Calculated properties

SnGeSb4Te8 (space group Cm) was studied in GGA-PBE, where its average distance from the Te site to its first coordination shell equals 3.074 Å.
AgGaTeSe (space group Pm, monoclinic) was studied in GGA-PBEsol, where its average distance from the Te site to its first coordination shell equals 2.847 Å.
Within GGA-PBE, Al₆Te₇ (space group P2₁/m, monoclinic) is found to have an average distance from the Te site to its first coordination shell of 2.821 Å.
Within GGA-PBEsol, FeTi2Te3Se (space group Cm) is found to have an average distance from the Te site to its first coordination shell of 2.725 Å.
BiPTa₂O₄Te₄ (space group Cm, monoclinic) was studied in GGA-PBEsol, where its average distance from the Te site to its first coordination shell equals 2.705 Å.
Within PBE+D3(BJ), MgP2TiTe6 (space group C2) (remark: not the ground state) is found to have an average distance from the Te site to its first coordination shell of 2.521 Å.
K₂Hg₃Ge₂Te₈ (space group C2, monoclinic) was studied in GGA-PBE, where its average distance from the Te site to its first coordination shell equals 2.693 Å.
Al₂Te₃ (space group Cc, monoclinic) was studied in GGA-PBEsol, where its average distance from the Te site to its first coordination shell equals 2.642 Å.
MnCr₂Te₄ (space group C2/m, monoclinic) was studied in GGA-PBEsol, where its average distance from the Te site to its first coordination shell equals 2.719 Å.
LaAsTe₃ (space group P2₁/m, monoclinic) was studied in GGA-PBE, where its average distance from the Te site to its first coordination shell equals 2.650 Å.
Hg₂ZnTe₃ (space group C2, monoclinic) was studied in PBE+D3(BJ), where its average distance from the Te site to its first coordination shell equals 2.717 Å.